| Compound | Space group | System | Functional | Remark | Result |
|---|---|---|---|---|---|
| HfNbNi2 | P4/mmm | at 9 GPa | LDA | - | density of states at the Fermi level 1.002 states/eV per atom |
| BaAg2As2 | I4/mmm | - | PBE | - | density of states at the Fermi level 0.437 states/eV per atom |
| CoPtPdZn | Pmm2 | +1% biaxial strain in the (100) plane | PBEsol | - | density of states at the Fermi level 0.959 states/eV per atom; Fermi velocity averaged over the Fermi surface 2.550 10⁵ m/s; DOS spin polarization near EF -72.09 %; max. atomic spin moment ms 1.960 Bohr magnetons |
| Nb₂S₅ (niobium sulfide) | P2/m, no. 10 | - | PBE | - | density of states at the Fermi level 0.729 states/eV per atom; energy relative to the C2/m phase 57.88 meV per atom |
| RuNiGa₂ intermetallic | P4/mmm, no. 123 | +3% shear deformation between [100] and [001] | LDA | - | density of states at the Fermi level 0.350 states/eV per atom; Fermi velocity averaged over the Fermi surface 5.460 10⁵ m/s; E(ε) − E(0) 3.264 meV per atom; shear stress 2.791 GPa |
| C15 TaV2 | Fd-3m | - | PBEsol | - | density of states at the Fermi level 1.925 states/eV per atom |
| BePbAs₂ (beryllium lead arsenide) | R3m, no. 160 | - | PBE+D3 | - | density of states at the Fermi level 0.110 states/eV per atom |
| VCr₂ intermetallic | P3̄m1, no. 164 | - | revTPSS | - | density of states at the Fermi level 1.045 states/eV per atom; Fermi velocity averaged over the Fermi surface 3.662 10⁵ m/s |
| fluorite-type CoSi2 | Fm-3m | - | WC | - | density of states at the Fermi level 0.338 states/eV per atom; Fermi velocity averaged over the Fermi surface 7.617 10⁵ m/s |
| BaSnO₂Te | P4/mmm, no. 123 | - | r2SCAN+D3(BJ) | - | density of states at the Fermi level 0.226 states/eV per atom |
| zirconium(I) chloride | P6₃mc, no. 186 | - | PBEsol | - | density of states at the Fermi level 1.285 states/eV per atom; Fermi velocity averaged over the Fermi surface 2.642 10⁵ m/s |
| ordered Zr₀.₅Ti₀.₅Se₂ | - | 2D form | PBE+SOC | - | density of states at the Fermi level 0.103 states/eV per atom |
| 1T-niobium(IV) telluride | P3̄m1, no. 164 | - | LDA | - | density of states at the Fermi level 0.658 states/eV per atom; Fermi velocity averaged over the Fermi surface 4.698 10⁵ m/s |
| ZnSiPAs | R3m, no. 160 | - | PBE | - | density of states at the Fermi level 0.269 states/eV per atom; Fermi velocity averaged over the Fermi surface 4.449 10⁵ m/s |
| IrMoO4 | Cmmm | - | PW91 | not the ground state | density of states at the Fermi level 0.378 states/eV per atom; DOS spin polarization near EF 22.84 %; max. atomic spin moment ms 0.783 Bohr magnetons |
| silver indium disulfide | P3m1, no. 156 | - | PBE+D3(BJ) | - | density of states at the Fermi level 0.206 states/eV per atom; Fermi velocity averaged over the Fermi surface 2.140 10⁵ m/s |